Computed values

When the Ce2Pd2Pb(100) surface (space group P4/mbm) (film 7.8 angstroms in thickness) is calculated with hybrid DFT (HSE06), the calculated electronic band gap is 0.00 eV. When the neutral point defect V(O) (next to 3 Al) in In3AlO6 (space group P-6m2) (30-atom cell, chemical potentials of the pure elements) is calculated with SevenNet-0 (machine-learned potential), the defect formation enthalpy ΔH_f is 4.39 eV.